DFT results

rev-vdW-DF2 gives AlNi₅Se₂ [No. 139] (+1.5% biaxial strain in the (001) plane) an average volume per atom of 14.7 Å³/atom. PBEsol predicts that Au12Zn3Cu [Im-3m] (+2.4% biaxial strain in the (001) plane) has an average volume per atom of 16.4 Å³/atom.